- ThPo (Pm-3m): DFT (r2SCAN) r2SCAN electron-phonon resistivity at 300 K in the lowest-resistivity direction 9.97 micro-ohm cm, ratio of the largest to the smallest principal resistivity calculated with r2SCAN 1, r2SCAN electron-phonon resistivity at 77 K in the Ziman approximation 2.09 micro-ohm cm, r2SCAN phonon-limited TCR at 300 K 0.34 % per K, electron momentum relaxation time at 300 K (Drude model) 29.9 fs, plasma energy ħω_p (r2SCAN) 4.06 eV